Formula, Symmetry, Case, Method, Remark, Net magnetic moment [μB/atom]
(101)-oriented As2BaCr2 surface, "I4/mmm, no. 139", film thickness 3.8 Å, LDA, not the ground state, 1.6